First-principles data

Ti33.33O66.67 glass, B_i, mean over sites; DFT-HSE06 (remark: this method missed its lab check; a learned potential made the glass; only 1 of 6 sites gave a value); vertical charge transition level above the VBM, charge +2 to +3 2.31 eV; vertical defect level below Ec, charge state +2 to +3 1.96 eV
Pd (111) on anti-anatase-structured Mo2N (101); r2SCAN+rVV10 (remark: this method failed its lab check); Young contact angle θY 36 degrees
trigonal GST-147, valence-band holes; r2SCAN with spin–orbit coupling (remark: The undoped crystal's own electrons and holes change the coefficient by 10 μV/K or more up to 10¹⁸ per cm³ at 300 K, up to 10¹⁹ at 600 K and up to 10²⁰ at 900 K, and the second set's often at heavier doping and lower temperature too. Those values hang on the gap, and on giving electrons and holes the same relaxation time. r2SCAN usually makes a gap too narrow. HSE06 gives these bands a gap of 0.10 eV); Seebeck coefficient α for a doping density of 1e+18/cm³ at 900 K 64 μV/K; Seebeck coefficient α for a doping density of 1e+19/cm³ at 900 K 100 μV/K
kermesite (antimony oxysulfide), n-type carriers; HSE06 with spin–orbit coupling; Seebeck coefficient α for a doping density of 1e+21/cm³ at 600 K -29 μV/K
orthorhombic Ba5P2O2 (Ima2, orthorhombic), V_O, site 4a at 0 0 0.4, in the growth that favours it most; r2SCAN+rVV10 with HSE06 band edges; formation energy E_f of the defect with charge +2 for a Fermi level at the top of the valence band -1.45 eV; formation energy E_f of the defect with charge +1 for a Fermi level at the top of the valence band -0.93 eV; formation energy E_f of the defect with charge 0 for a Fermi level at the top of the valence band 0.56 eV; formation energy E_f of the defect with charge -1 for a Fermi level at the top of the valence band 2.31 eV
monoclinic aluminum niobate (C2/m, monoclinic), V_Nb, in the growth that favours it most; r2SCAN with HSE06 band edges; formation energy E_f of the defect with charge +3 for a Fermi level at the top of the valence band 3.97 eV; formation energy E_f of the defect with charge +2 for a Fermi level at the top of the valence band 4.51 eV; formation energy E_f of the defect with charge +1 for a Fermi level at the top of the valence band 5.86 eV; formation energy E_f of the defect with charge 0 for a Fermi level at the top of the valence band 7.07 eV; formation energy E_f of the defect with charge -1 for a Fermi level at the top of the valence band 8.93 eV; formation energy E_f of the defect with charge -2 for a Fermi level at the top of the valence band 11.99 eV
rhombohedral germanium telluride; optB88-vdW; C33 36.4 GPa; C44 26.9 GPa; C66 34.0 GPa
tetragonal Ni12Ga3Al (P4/mmm, tetragonal); r2SCAN with spin–orbit coupling; magnetocrystalline anisotropy coefficient -0.0026 MJ/m³; magnetic anisotropy ΔE -0.0002 meV per magnetic atom